Computed values

Within DFT-PBE, a Mg-on-Zn substitution (MgZn) in SrZn2Sb2 (strontium zinc antimonide) (P-3m1, no. 164) (1 out of 12) is found to have a substitution energy E_sub of -0.62 eV.
a (10-10)-oriented intermetallic AuCu3Sn4 surface (P-3m1, no. 164) (10.8 Å thick film) was studied in DFT-PBE (remark: doubtful: it includes the strain energy of another functional's geometry), where its γ_surf equals 0.70 J/m2.
Within DFT-r2SCAN, a neutral Al-on-In antisite defect (AlIn) in InAl5N6 (indium aluminum nitride) (P3m1, no. 156) (supercell size: 48 atoms, reference: pure elements) (remark: doubtful: it includes the strain energy of another functional's geometry) is found to have an E_f of -3.96 eV.
A two-dimensional crystal of InS (indium sulfide) (P6_3/mmc, no. 194) (2L) was studied in HSE06@PBE, where its VBM depth below vacuum equals 6.59 eV.
Within rev-vdW-DF2, a two-dimensional crystal of BAs (P6_3/mmc, no. 194) (thickness 1 layer) is found to have a VBM depth below vacuum of 5.06 eV.
Al2GaTe2S2 (Pm, no. 6) was studied in PET-OMat-S (machine-learned potential), where its bulk modulus B equals 24 GPa.
Within DFT-PBE, Al5PAs4 (R3m, no. 160) is found to have an enthalpy of formation of -0.51 eV/atom.
Within DFT-PBE, a neutral In-site vacancy (VIn) (8-fold site) in intermetallic In5Bi (R-3m, no. 166) (24-atom supercell, Bi-rich conditions) is found to have an E_f of 0.43 eV.
Within DFT-r2SCAN, the (010) surface plane of Ga2AlAs3 (gallium aluminum arsenide) (Imm2, no. 44) (6.0 Å thick film) is found to have a VBM depth below vacuum of 5.50 eV.
Within vdW-DF-C09, GeBi2Se2Te2 (R3m) is found to have an electron effective mass m* of 0.14 m_e.
Within DFT-PBEsol, a neutral W-site vacancy (VW) (site 3 of 3) in W3MoO12 (tungsten molybdenum oxide) (P4, no. 75) (calculated in a cell of 32 atoms) is found to have a total spin magnetic moment of the cell of 2 μB and a max. atomic spin moment ms of 0.299 μB.
HfTiN2 (hafnium titanium nitride) (P-3m1, no. 164) was studied in WC, where its computed Eg equals 0.00 eV.
Within MACE-MPA-0 (machine-learned potential), Hg substituting for Al (site 3 of 4) in GaAl2N3 (P3m1) (1 in 16) is found to have a substitution energy E_sub of 6.72 eV.
A F-on-O substitution (FO) (4-fold site) in NaLiNb2O6 (sodium lithium niobium oxide) (R3, no. 146) (1 out of 24) was studied in DFT-r2SCAN, where its computed largest spacing between adjacent energy levels near the Fermi level equals 3.120 eV and its computed E_gap (HOMO-LUMO) equals 0.000 eV.
Within DFT (LDA), a neutral B self-interstitial (B_i) in B2NP (R3m, no. 160) (calculated in a cell of 28 atoms) is found to have a computed E_gap (HOMO-LUMO) of 0.000 eV.
A Ga-on-Si substitution (GaSi) (site 2 of 3) in WSiC2 (P3m1, no. 156) (1 out of 12) was studied in DFT-r2SCAN, where its substitution energy E_sub equals 0.98 eV.